Calculated properties

Crystal	Space group	Case	Functional	Result
FeNi8	No. 139	-	DFT (r2SCAN)	density ρ 9.13 g/cm3; E_hull (compound itself excluded from the hull) -3 meV/atom; atomization energy per atom 4.71 eV atom⁻¹; electronic density of states at the Fermi level N(EF) 0.64 per eV per atom
Mg3HgTe4	P-43m	-	r²SCAN+rVV10	density ρ 4.83 g/cm3; E_hull (compound itself excluded from the hull) 10 meV/atom; atomization energy per atom 2.83 eV atom⁻¹
Ge2MgO8Sr3	No. 15	-	DFT (r2SCAN)	density ρ 4.91 g/cm3; E_hull (compound itself excluded from the hull) 1 meV/atom; atomization energy per atom 5.39 eV atom⁻¹
anti-CdI2-type CTa2	-	(01-11) surface plane	DFT (r2SCAN)	fluorine adsorption energy calculated with the r²SCAN functional -2.336 eV
Ba5Hf4S13	No. 139	-	r²SCAN+rVV10	formation energy from the elements -2.18 eV atom⁻¹
S4SnTl2Zn	No. 121	-	DFT (r2SCAN)	net magnetization 0.00 μ_B/atom
AlTe	P63/mmc	-	r²SCAN+rVV10	exfoliation energy (E_exf) 13.9 meV/Å²; exfoliation energy without dispersion correction 2.54 meV/Å²
Ag2GeTeS2	Cc	-	DFT (r2SCAN)	cell volume per atom 24.3 Å³ per atom
CdZnAsBr	Pmma	-	DFT (r2SCAN)	density ρ 4.87 g/cm3; E_hull (compound itself excluded from the hull) 40 meV/atom; atomization energy per atom 2.17 eV atom⁻¹
RhSiTa	No. 62	(210) surface plane	DFT (r2SCAN)	workfunction 4.66 eV
CsBiMgSe3	P21/m	-	hybrid DFT (HSE06)	calculated Eg (direct) 2.50 eV; bandgap calculated with spin–orbit coupling (SOC) 1.64 eV
Sr7Mn4O15	P21/c	-	r²SCAN+U+rVV10	maximum on-site magnetic moment 2.47 μB; μ_0M_s 0.00 T; energy of the lowest non-ferromagnetic order relative to the ferromagnetic state -28 meV per magnetic atom